First-principles data

We ran PBEsol on Ti substituting for Hf in C15 HfW2 (space group Fd-3m) (1 in 8) and found that its substitution energy E_sub is 0.65 eV.
We ran PBEsol on a Ga_Pb center in La₄Pb₃ (space group I4̄3d) (1 in 12) and found that its substitution energy E_sub is 0.73 eV.
We ran PBEsol on Al substituting for Zn (site 2 of 3) in 6H-ZnS (space group P63mc) (1 in 18) and found that its substitution energy E_sub is 1.14 eV.
We ran r²SCAN on a Pd_Co center in C15 TiCo₂ (1 in 16) and found that its substitution energy E_sub is 0.25 eV.
When a Sn_Sb center in Na₃SbSeS₃ (space group R3m) (1 in 4) is calculated with PBEsol (remark: doubtful: it includes the strain energy of another functional's geometry), the substitution energy E_sub is 0.26 eV.
When a N_C center (site 2 of 4) in NbSi₃C₄ (space group P3m1) (1 in 16) is calculated with r²SCAN, the substitution energy E_sub is -2.22 eV.
We ran SevenNet-l3i5 (machine-learned potential) on a Zn_Ga center in InGaAl₂O₆ (space group R3) (1 in 4) and found that its substitution energy E_sub is 2.12 eV.
When a Ga_Si center in orthorhombic platinum silicide (1 in 16) is calculated with PBEsol, the substitution energy E_sub is -0.24 eV.